First-principles data

| compound | space group | system | functional | result |
|---|---|---|---|---|
| NbSiC2 | R3m | - | GGA-PBE | density of states within about 0.2 eV of the Fermi level 0.466 states/eV per atom; mean Fermi velocity 3.316 10⁵ m/s |
| scandium indium aluminum nitride (Sc2InAlN4) | R-3m, no. 166 | uniaxially strained by +2% along [0001], zero transverse strain | GGA-PBEsol | energy relative to the unstrained cell 5.413 meV/atom; uniaxial stress, positive in tension 8.243 GPa |
| Sc2GaAlO6 | P-6m2 | - | PW91 | formation energy -3.07 eV/atom |
| SnSi2CGe2 | P3m1, no. 156 | - | vdW-DF-C09 | density of states within about 0.2 eV of the Fermi level 0.275 states/eV per atom |